With r²SCAN+rVV10 with HSE06 band edges, we obtain for Si on Ga's site in GaTeCl (space group Pnnm) a (+1/0) CTL above the VBM of 2.02 eV, a (+1/0) CTL below the CBM of 1.00 eV, a (0/-1) CTL above the VBM of 2.33 eV and a (0/-1) CTL below the CBM of 0.69 eV.
Calculations on Br on Se's site in Ba2AsSe3Br (space group Pnma) (site 8d at 0.21 0.0 0.42) with r²SCAN+rVV10 with HSE06 band edges yield a (+1/0) CTL above the VBM of 0.98 eV, a (+1/0) CTL below the CBM of 1.61 eV, a (0/-1) CTL above the VBM of 1.45 eV and a (0/-1) CTL below the CBM of 1.15 eV.
Calculations on an Al interstitial (Al_i) in rhombohedral aluminum carbide (space group R-3m, rhombohedral) with r²SCAN with HSE06 band edges (remark: further charges may be stable) yield a (+3/+2) CTL above the VBM of 1.01 eV, a (+3/+2) CTL below the CBM of 1.15 eV, a (+2/+1) CTL above the VBM of 1.57 eV, a (+2/+1) CTL below the CBM of 0.59 eV, a (+1/0) CTL above the VBM of 2.14 eV and a (+1/0) CTL below the CBM of 0.02 eV.
Calculations on a pair made of Mo substituting for In and Zn substituting for In (MoIn–ZnIn) in bixbyite indium oxide (space group Ia-3, cubic) with PBE0 yield a (+2/+1) CTL above the VBM of 2.34 eV.
Calculations on F substituting for O (FO) in monoclinic hafnium oxide (space group P21/c, monoclinic) with PBE0 yield a (+1/0) CTL above the VBM of 5.93 eV and a (0/-1) CTL above the VBM of 6.05 eV.
With hybrid DFT (HSE06), we obtain for Sb substituting for Ge (SbGe) in PdGeSeS2 (space group C2/m, monoclinic) a (+1/0) CTL above the VBM of 1.31 eV, a (+1/0) CTL below the CBM of 0.73 eV, a (0/-1) CTL above the VBM of 1.67 eV and a (0/-1) CTL below the CBM of 0.37 eV.
Calculations on Ge substituting for B (GeB) in BN (boron nitride) (space group F-43m, cubic) with hybrid DFT (HSE06) (remark: further charges may be stable) yield a (+1/0) CTL above the VBM of 5.69 eV and a (+1/0) CTL below the CBM of 0.11 eV.
Calculations on Cl on O's site next to S on O's site in β-Ga2O3 (space group C2/m) with hybrid DFT (HSE06) yield a (+3/+1) CTL above the VBM of 1.34 eV and a (+3/+1) CTL below the CBM of 2.85 eV.
With hybrid DFT (HSE06), we obtain for a divacancy (V2) (VC–VC) in C (carbon) (space group Fd-3m, cubic) a (-1/-2) CTL above the VBM of 3.07 eV and a (-1/-2) CTL below the CBM of 2.24 eV.
Calculations on H in an interstitial position (H_i) in ordered Zr0.75Ti0.25O2 (space group I-42m, tetragonal) with r²SCAN with HSE06 band edges yield a (+1/-1) CTL above the VBM of 4.00 eV and a (+1/-1) CTL below the CBM of 1.13 eV.
With hybrid DFT (HSE06), we obtain for W substituting for Ta (WTa) in Sr2NdTaO6 (space group P21/c, monoclinic) (remark: 4f levels left out) a (+1/0) CTL above the VBM of 3.87 eV, a (+1/0) CTL below the CBM of 1.41 eV, a (0/-1) CTL above the VBM of 4.35 eV, a (0/-1) CTL below the CBM of 0.93 eV, a (-1/-2) CTL above the VBM of 4.96 eV and a (-1/-2) CTL below the CBM of 0.31 eV.
With hybrid DFT (HSE06), we obtain for Y vacancy in Y2TeSe2 (space group Immm) (remark: further charges may be stable) a (+3/+1) CTL above the VBM of 0.38 eV, a (+3/+1) CTL below the CBM of 1.76 eV, a (+1/-3) CTL above the VBM of 0.89 eV and a (+1/-3) CTL below the CBM of 1.25 eV.
Calculations on a pair made of Ca substituting for Ga and a Ga-site vacancy (CaGa–VGa) in α-gallium nitride with hybrid DFT (HSE06) (remark: the host may rearrange around Ca_Ga–v_Ga(-1); Ca_Ga–v_Ga can rearrange into a lower defect) yield a (-1/-3) CTL above the VBM of 2.23 eV and a (-1/-3) CTL below the CBM of 0.96 eV.
With DD-RSH-CAM, we obtain for H vacancy in Be(H2PO2)2 (space group P41212) a (+1/-1) CTL above the VBM of 5.88 eV and a (+1/-1) CTL below the CBM of 4.38 eV.
With hybrid DFT (HSE06), we obtain for N substituting for O (NO) in Y2Mo4O15 (space group P21/c, monoclinic) (4e site (0.26, 0.64, 0.38)) (remark: further charges may be stable) a (0/-1) CTL above the VBM of 2.48 eV and a (0/-1) CTL below the CBM of 2.31 eV.
With DD-RSH-CAM, we obtain for H in an interstitial position (H_i) in GaAlO3 (space group R32, rhombohedral) a (+1/-1) CTL above the VBM of 6.41 eV and a (+1/-1) CTL below the CBM of 1.26 eV.